First-principles data

trigonal EuCd(OH)2Cl2 (P3m1); r2SCAN; g(EF) 0.31 per eV per atom
orthorhombic intermetallic Y5Co2Al2 (Pbam); r2SCAN; formation enthalpy -0.28 eV/atom